## Ge1 Ti1 (F-43m), using the SnGe cell parameters
PBEsol results
mean NN distance: 2.645 Å
average Ti-site bond length (4 nearest neighbors): 2.645 Å

## InGaAl4N6 (P3m1), +2.4% biaxial strain in the (11-20) plane, other dimensions held
PBEsol results
mean NN distance: 1.946 Å
shortest Al nearest-neighbour distance: 1.908 Å
longest Al bond length in the first coordination shell: 1.966 Å

## Ga2 S2 Te1 (I4₁md), -3.6% biaxial strain parallel to (001), zero out-of-plane strain
PBEsol results
mean NN distance: 2.347 Å
shortest Ga nearest-neighbour distance: 2.297 Å
longest Ga bond length in the first coordination shell: 2.544 Å

## vacancy-ordered double perovskite cesium hexachlorostannate(IV) (Fm-3m), using the Tl₂SnCl₆ cell parameters
PBE results
mean NN distance: 2.726 Å
average Cs-site bond length (12 nearest neighbors): 3.634 Å

## Ca3 Cl3 P1 (Pm-3m), sheared by +1.2% between the [110] and [001] axes
PBEsol results
mean NN distance: 2.813 Å
shortest Cl nearest-neighbour distance: 2.813 Å
longest Cl bond length in the first coordination shell: 2.813 Å

## VCr2N3 (R32), on the lattice of VW2N3
PBE results
mean NN distance: 2.149 Å
average Cr-site bond length (6 nearest neighbors): 2.159 Å

## In1 Sb1 Se1 Te2, freestanding sheet, using the BiSbSeTe₂ cell parameters
PBE results
mean NN distance: 2.960 Å
thickness d from the bottommost to the topmost atom: 6.742 Å
average In-site bond length (6 nearest neighbors): 2.963 Å

## Mg2TiGeO6 (R3), on the lattice of Mg2SnGeO6
PBE results
mean NN distance: 1.947 Å
average Ti-site bond length (6 nearest neighbors): 2.017 Å

## Ba1 Cu1 O3 Sr1 (Imm2), -2.25% biaxial strain parallel to (001), zero out-of-plane strain
PBEsol results
mean NN distance: 2.139 Å
shortest O nearest-neighbour distance: 1.902 Å
longest O bond length in the first coordination shell: 1.971 Å

## O1 S1 Sn2 (P-4m2), using the Pb₂OS cell parameters
rev-vdW-DF2 results
mean NN distance: 2.595 Å
average Sn-site bond length (4 nearest neighbors): 2.595 Å

## B2 NiAl (Pm-3m), +1.5% shear strain between [110] and [001]
PBEsol results
mean NN distance: 2.465 Å
shortest Al nearest-neighbour distance: 2.465 Å
longest Al bond length in the first coordination shell: 2.500 Å

## Pd1 Sn1 Th1 (F-43m), using the ThNiSn cell parameters
r2SCAN results
mean NN distance: 2.841 Å
average Pd-site bond length (8 nearest neighbors): 2.841 Å

## wurtzite magnesium monoxide, using the ZnO cell parameters
r2SCAN results
mean NN distance: 1.971 Å
average Mg-site bond length (4 nearest neighbors): 1.976 Å

## Ge1 Pd4 Si1 (P-6m2), using the Ru₄GeSi cell parameters
PBE results
mean NN distance: 2.513 Å
mean first-shell distance at the Pd site: 2.728 Å

## dipotassium sulfide (K₂S) (Pnma), using the Rb₂S cell parameters
PBEsol results
mean NN distance: 3.222 Å
mean first-shell distance at the K site: 3.255 Å

## Er1 Li1 Se2 (R-3m), +2.4% biaxial strain parallel to (0001), zero out-of-plane strain
PBE results
mean NN distance: 2.892 Å
shortest Er nearest-neighbour distance: 2.888 Å
longest Er bond length in the first coordination shell: 2.888 Å

## Bi2 Ge1 Te4, freestanding sheet, +0.5% in-plane uniaxial strain perpendicular to the shortest lattice vector
PBE results
mean NN distance: 3.041 Å
thickness d from the bottommost to the topmost atom: 11.33 Å
shortest Ge nearest-neighbour distance: 2.861 Å
longest Ge bond length in the first coordination shell: 2.869 Å
in-plane transverse strain: -0.140 %

## Al1 Ga1 O3 (R3c), +3.6% biaxial strain parallel to (0001), zero out-of-plane strain
LDA results
mean NN distance: 1.924 Å
shortest Ga nearest-neighbour distance: 1.951 Å
longest Ga bond length in the first coordination shell: 2.115 Å

## Cd4 Mn2 S3 Se3 (P3m1), using the Cd₄Zn₂S₃Se₃ cell parameters
r2SCAN results
mean NN distance: 2.496 Å
average Mn-site bond length (4 nearest neighbors): 2.485 Å

## HfAsI (P3m1), +2% biaxial strain in the (0001) plane, other dimensions held
PBE+D3(BJ) results
mean NN distance: 2.751 Å
shortest As nearest-neighbour distance: 2.610 Å
longest As bond length in the first coordination shell: 2.610 Å

## Bi1 Cu4 In1 (P-6m2), using the Co₄InBi cell parameters
PBEsol results
mean NN distance: 2.476 Å
mean first-shell distance at the Cu site: 2.666 Å

## Al1 Bi1 Fe2 O6 (R3), sheared by +3.6% between the [1-100] and [0001] axes
PBE results
mean NN distance: 1.985 Å
shortest Fe nearest-neighbour distance: 1.940 Å
longest Fe bond length in the first coordination shell: 2.278 Å

## Ca1 Ge4 Hf1 Ru4 (C2/m), sheared by +3.6% between the [001] and [010] axes
PBE results
mean NN distance: 2.548 Å
shortest Hf nearest-neighbour distance: 3.150 Å
longest Hf bond length in the first coordination shell: 3.592 Å

## arsenic(III) selenide (As₂Se₃), freestanding sheet, uniaxial strain of +2.4% in the sheet plane, transverse to the shortest primitive vector, no Poisson relaxation
PBE results
mean NN distance: 2.521 Å
thickness d from the bottommost to the topmost atom: 5.693 Å
shortest Se nearest-neighbour distance: 2.426 Å
longest Se bond length in the first coordination shell: 2.825 Å